Calculated properties

crystal  symmetry  system  method  result
Ga2InRuSc4  R-3m, #166  neutral In-on-Sc antisite (In_{Sc}) (8-fold site), 32-atom cell  HSE06  density of states N(E) averaged over approximately E_F ± 0.4 eV 0.349 states/eV per atom
ordered GaTe0.5Se0.5  P63mc, #186  nanosheet, 1 layer  rev-vdW-DF2  harmonic average of the effective mass of holes over crystal directions 0.190 m_0